Within DFT-r2SCAN, orthorhombic Ta6Nb5Au (Immm) is found to have a reflectance (450 nm) of 52 %, a reflectance (550 nm) of 59 %, a reflectance (633 nm) of 66 % and a reflectance (650 nm) of 66 %.
Within DFT-r2SCAN, tetragonal FeCo2SnN (P4/mmm) is found to have a reflectance (450 nm) of 51 %, a reflectance (550 nm) of 54 %, a reflectance (633 nm) of 51 % and a reflectance (650 nm) of 51 %.
Within DFT-r2SCAN, Ag5Zn (P-62m) is found to have a reflectance (450 nm) of 89 %, a reflectance (550 nm) of 92 %, a reflectance (633 nm) of 92 % and a reflectance (650 nm) of 92 %.
Within DFT-r2SCAN, hexagonal Ca3Pd2Ag3 (P-62m) is found to have a reflectance (450 nm) of 47 %, a reflectance (550 nm) of 62 %, a reflectance (633 nm) of 63 % and a reflectance (650 nm) of 62 %.